bare (10-10) face of beta-Si3N4, surface N atom (bonded to 3 Si, and to Zr of the adsorbate; 0.3 Å below the adsorbate-free surface's top heavy atom) beside reacted ZrCl4 (split into Cl2Zr (on N and Si) and 2 × Cl (on Si)), θ = 0.76 nm⁻² / r²SCAN+rVV10 (remark: other products may be lower) / shortest N–Si bond 1.73 Å / distance from N to its farthest bonded Si neighbor 1.78 Å / N–Zr bond length to the adsorbate 2.43 Å